Computed values

DD-RSH-CAM gives interstitial Ag in Ag2Mo2O7 (P-1) (remark: further charges may be stable) a charge-state transition level (1+/0) referenced to the VBM of 3.25 eV and a donor ionization energy (1+/0) of 0.82 eV. DFT-r2SCAN predicts that a complex of gallium on the arsenic site and magnesium at the gallium position in gallium arsenide (GaAs) has a charge-state transition level (3+/0) referenced to the VBM of -0.25 eV, an acceptor ionization energy (0/1-) of 0.14 eV and a charge-state transition level (1-/2-) referenced to the VBM of 1.00 eV. r2SCAN with HSE06 band edges predicts that selenium at the arsenic position in As₂PtSi₃ (P1) (1a position with (x, y, z) = (0.44, 0.69, 0.31)) (remark: further charges may be stable) has a charge-state transition level (1+/0) referenced to the VBM of 0.75 eV and a donor ionization energy (1+/0) of 0.01 eV. PBE0 predicts that a complex of beryllium at the aluminum position and yttrium at the aluminum position in aluminum nitride (AlN) has an acceptor ionization energy (0/1-) of 1.50 eV. DD-RSH-CAM gives a selenium-site vacancy in mercury zinc selenide (HgZnSe₂) (I-42d) a charge-state transition level (2+/0) referenced to the VBM of 0.89 eV and a charge-state transition level (2+/0) under the CBM of 0.47 eV. r2SCAN+rVV10 with HSE06 band edges gives interstitial S in Bi4Se3S3 (Pmc21) (remark: further charges may be stable) a charge-state transition level (0/2-) referenced to the VBM of 1.35 eV and a charge-state transition level (0/2-) under the CBM of 0.33 eV. r2SCAN with HSE06 band edges predicts that Al on Zn's site in KZn2(BO3)Cl2 (R32) (remark: further charges may be stable) has a charge-state transition level (1+/0) referenced to the VBM of 4.92 eV and a donor ionization energy (1+/0) of 0.67 eV. DFT-HSE06 gives carbon at the oxygen position in Al₃NO₃ (R-3m) (remark: further charges may be stable) a charge-state transition level (1+/0) referenced to the VBM of 2.30 eV, a donor ionization energy (1+/0) of 3.56 eV, an acceptor ionization energy (0/1-) of 2.41 eV, a charge-state transition level (0/1-) under the CBM of 3.44 eV, a charge-state transition level (1-/2-) referenced to the VBM of 3.84 eV and a charge-state transition level (1-/2-) under the CBM of 2.01 eV.